Calculated properties

PET-MAD-S 1.6 (machine-learned potential) run on orthorhombic Cd2MgTe2S [#44] finished: V/N = 30.8 Å³/atom
GGA-PBE run on gallium nitride (GaN), slab cut parallel to the (10-10) plane, thickness: approx. 14 Å finished: calculated energy band gap = 1.75 eV
DFT-LDA run on hexagonal Ti2InN [#194] finished: density of states N(E) averaged over approximately E_F ± 0.4 eV = 0.549 states/eV per atom
MACE-MPA-0+D3(BJ) (machine-learned potential) run on Ga3Te2Se, neutral Ga vacancy (site 6 of 6) in a sheet, 36-atom cell, from the pure elements finished: formation enthalpy = 1.57 eV
HSE03 run on monoclinic ordered Ge0.0625Si0.9375 [#8] finished: calculated width of the largest electronic gap close to E_F = 0.640 eV, calculated HOMO-LUMO energy gap ΔE_HL = 0.640 eV
GGA-PBEsol run on tetragonal Ga2PtFe [#123] finished: average v_F = 4.789 10⁵ m/s, VRH shear modulus G = 55.16 GPa, C11 = 239.5 GPa, C12 = 196.0 GPa, C13 = 174.1 GPa, C33 = 276.2 GPa
rSCAN run on Ti2FeCoO6 [R3] finished: net magnetic moment μ = 0.70 Bohr magnetons per atom
HSE run on (100)-oriented orthorhombic Si3GeSn2 surface [#44], 8.3-Å-thick slab passivated with hydrogen finished: calculated smallest valence-to-conduction band gap at the same k-point = 1.418 eV
GGA-PBEsol run on (100)-oriented tetragonal MoGeSi surface [#107], d_slab = 6.6 Å finished: density of states N(E) averaged over approximately E_F ± 0.2 eV = 0.767 states/eV per atom
PET-OMat-S+D3(BJ) (machine-learned potential) run on rhombohedral silver bismuth sulfide (AgBiS2) [#166], (11-20) facet, d_slab = 8.3 Å finished: surface formation energy = 0.38 J/m2
HSE run on orthorhombic gadolinium scandate finished: net magnetic moment μ = 1.40 Bohr magnetons per atom
HSEsol run on hexagonal boron phosphide (BP) [#194], two-dimensional crystal, 3 layers thick finished: CBM depth below vacuum = 5.00 eV
GGA-PBE run on anatase-type tin dioxide [#141], palladium substitutional on tin (Pd(Sn)), 1 of 10 replaced finished: a-axis length = 4.054 Å, c = 10.26 Å, average nearest-neighbor distance at the 6-coordinate dopant site = 2.037 Å, change in average atomic volume = -1.195 %
MACE-MPA-0+D3(BJ) (machine-learned potential) run on tetragonal barium aluminum niobate (Ba2AlNbO6) [#123], neutral oxygen vacancy defect (Vac(O)) (next to 2 Nb), supercell size: 30 atoms, reference: pure elements finished: formation enthalpy = 5.48 eV
r²SCAN run on rhombohedral ordered Zr0.5Ti0.5C [#166] finished: density of states N(E) averaged over approximately E_F ± 0.4 eV = 0.145 states/eV per atom
rigid-ion Morse (force field) run on orthorhombic ordered Sn0.5Ge0.5O2 [#65] finished: K_0 = 247 GPa